Computed values

(110)-oriented intermetallic V2Pt3 surface (space group I4/mmm), 7.6 Å film / HSEsol / calculated band gap Eg: 0.00 eV
(10-10)-oriented Ba3Se2Po surface (space group P-3m1), 16.4 Å film / HSE / calculated band gap Eg: 1.85 eV
(010)-oriented AgBi2O3F surface (space group P21/m), 8.9 Å film / HSEsol+SOC / calculated band gap Eg: 2.83 eV
intermetallic Co3PtNi2, (001) surface slab, about 10 Å thick, with Ru for the outermost Co / HISS / calculated band gap Eg: 0.00 eV
PdSi3P2 (space group P1) / WC / calculated band gap Eg: 0.00 eV
V4InC2As (space group P-6m2), (11-20) surface, 4.5 Å film / r²SCAN / calculated band gap Eg: 0.00 eV
titanium iridium cobalt silicide (TiIrCoSi) (space group F-43m), (110) facet, 8.3 Å film / HSE (remark: not the ground state) / calculated band gap Eg: 0.00 eV
Ga5As3Se3 (space group Pmm2) / HSE / calculated band gap Eg: 1.38 eV; vs observed: Ga2.5As1.5Se1.5 (alloy, sphalerite, F-43m): band gap = 1.6 eV (conductivity and Hall vs temperature)